Q: What does r2SCAN+rVV10//rev-vdW-DF2 give for CH3C(C)CC(CH3)CHO adsorbed on Ru(10-11) (remark: the same calculation in rev-vdW-DF2 missed its lab check)?
A: The ΔEf (vs. CH₄(g), H₂O(g), H₂(g)) is 5.34 eV.

Q: What does r2SCAN+rVV10//rev-vdW-DF2 give for the elementary step CH₃CCHC(CH₂)O* + * → CH₃CCHCCH₂* + O* on θ-CuAl₂(001) with Al termination (remark: the same calculation in rev-vdW-DF2 missed its lab check)?
A: The ETS − EIS, with the adsorbed reactant as initial state is 1.04 eV.

Task: estimate the r2SCAN ΔSCF result for a vacant oxygen site complexed with hydrogen at an interstitial site (Va(O)–Hᵢ) in quartz-type germania (charge +1, atom: O with 1 H at 1.01 Å and 2 Ge at 1.87 to 1.95 Å, 1.0 Å from the defect) (remark: such values missed their lab check).
Answer: O 1s BE shift vs. pristine crystal 2.55 eV, initial-state contribution to the O 1s core-level shift relative to the perfect crystal 2.43 eV and final-state contribution to the O 1s core-level shift relative to the perfect crystal 0.12 eV

Task: estimate the r2SCAN+rVV10 result for SiCl₄ on clean InAs(110) (molecular adsorption, coverage 0.64 nm⁻²) (remark: at best metastable, as a reacted form is lower in r2SCAN+rVV10).
Answer: d_min(Cl_ads···In_surf), nonbonded 3.22 angstrom and largest Δd(Si-Cl) on adsorption 0.016 angstrom

Task: estimate the r2SCAN+rVV10 result for Hf-doped wurtzite AlN with Hf on 6.25% of cation sites and charge-compensating vacancies on 2.08% of cation sites ((0001)-oriented film at 0% biaxial strain, single Al₄₄Hf₃N₄₈ special quasirandom structure).
Answer: ECN of Al 4.0, mean bond length at Al sites 1.892 angstrom, ECN of Hf 4.2, mean bond length at Hf sites 2.047 angstrom, ECN of N 3.9 and mean bond length at N sites 1.898 angstrom

Q: What does ωB97M-V/SMD//B3LYP-D4 with 12 explicit outer waters give for the water-solvated [IrCl₄(H₂O)₂] complex (octahedral, spin multiplicity 2)?
A: The total outer-water charge (IAO) is 0.37 e.

Q: What does transition-state theory on r2SCAN+rVV10 give for the reaction [CH3S]* + MoCl5 → Cl* + [CH3S]MoCl4 at a full inhibitor layer of methanethiol (bound by MeSH → CH3S* + ½ H2; 8.1 per nm²), less one molecule per cell, on bare W(110) surface (1.48 nm² supercell, gas pressure 10 Pa) (remark: not checked against measurements; each molecule is taken to wait as the bound ion; from a constrained structure, not a true saddle; the products lie above the transition state; the reference layer relaxed to a lower form; with estimated vibrations)?
A: The log10 of the reaction probability at 400 °C is 0.0.

Task: estimate the DFT-r2SCAN result for a substitutional magnesium impurity at the hafnium site (MgHf) in monoclinic hafnia (net magnetization 1 μB (q = +1), 0 μB (q = 0)) (remark: the same atoms are lower as another defect; the host also self-traps holes; such energies were too low in their lab check).
Answer: vertical excitation energy from the VBM to the defect level, initial charge state +1 1.28 eV

Task: estimate the r2SCAN+rVV10//rev-vdW-DF2 result for Rh(CH₂CHCH₂)(CO)₂* → Rh(CH₂CHCH)(CO)₂* + H* on Al/Rh-terminated RhAl(110) (remark: this method puts whole depositions too far uphill).
Answer: reaction energy for separately adsorbed reactants and products 0.05 eV

Q: What does harmonic transition-state theory on r2SCAN+rVV10//rev-vdW-DF2 give for the reaction SiBrCl2* → SiBrCl* + Cl* on Si-terminated C54-TiSi2(111) (remark: the same calculation in rev-vdW-DF2 missed its lab check on barriers)?
A: The log₁₀ of the forward rate constant kf (s⁻¹) at 200 °C is 10.3, the log₁₀ of the forward rate constant kf (s⁻¹) at 300 °C is 10.7, the log₁₀ of the forward rate constant kf (s⁻¹) at 400 °C is 11.0 and the lg(k_rev/s⁻¹) at 300 °C, site-normalised, unit coverages is 11.1.

Task: estimate the r2SCAN+rVV10 result for a free-standing (001) film of 6 cation layers cut from monoclinic (P21/c) ZrO2 (with 1 HF taken up on each face per 27 Å² cell) (remark: not checked against measurements; sensitive to the arrangement of H; the k-mesh can miss a band edge).
Answer: ionization energy averaged over both surfaces 7.86 eV, electron affinity averaged over both surfaces 3.58 eV and computed band gap Eg (counting any surface states) 4.27 eV

Task: estimate the r2SCAN+rVV10//rev-vdW-DF2 result for an adlayer of NO on Ni-terminated δ-Ni2Si(100) (axes b < a < c) (1.05 nm² cell) (remark: not checked against measurements; the surface itself rearranges).
Answer: mean adsorption energy (per adsorbate, negative for favorable adsorption) at a surface density of 11.5 nm⁻² -1.55 eV and mean adsorption energy (per adsorbate, negative for favorable adsorption) at a surface density of 13.4 nm⁻² -1.42 eV